First-principles data

According to r²SCAN, Tl<sub>2</sub>PtS<sub>3</sub> in P2<sub>1</sub>/m has a magnetic moment per atom of 0.0 μB per atom.
At the r²SCAN level, K<sub>3</sub>ScV<sub>2</sub>O<sub>8</sub> in P-3m1 shows a magnetic moment per atom of 0.0 μB per atom.
At the r²SCANh level, Mg<sub>2</sub>CdZn<sub>2</sub>S<sub>5</sub> in I-4m2 shows a magnetic moment per atom of 0.0 μB per atom.
At the GGA-PBE level, CrO(OH) in R3m shows a magnetic moment per atom of 0.0 μB per atom.
According to r²SCAN, K<sub>2</sub>LiAlN<sub>2</sub> in Ibam has a magnetic moment per atom of 0.0 μB per atom.
According to r²SCAN, Fe3InSnS2 in R-3m has a magnetic moment per atom of 1.0 μB per atom.
According to r²SCAN, Li<sub>2</sub>BeH<sub>4</sub> (lithium tetrahydroberyllate) in R-3 has a magnetic moment per atom of 0.0 μB per atom.
At the optB86b-vdW level, (SeOCl<sub>2</sub>)(BrCl)<sub>2</sub> in P1 shows a magnetic moment per atom of 0.0 μB per atom.
According to GGA-PBE, CaFe<sub>2</sub>Co<sub>3</sub> in P6/mmm has a magnetic moment per atom of 1.6 μB per atom.
According to r²SCAN, Ta2NbNi9 in I4/mmm has a magnetic moment per atom of 0.0 μB per atom.
According to r²SCAN, Co3Be2Si in Fd-3m (remark: the magnetic order is undecided) has a magnetic moment per atom of 0.7 μB per atom.
At the GGA-PBE level, LaPtGeH in I4<sub>1</sub>md shows a magnetic moment per atom of 0.0 μB per atom.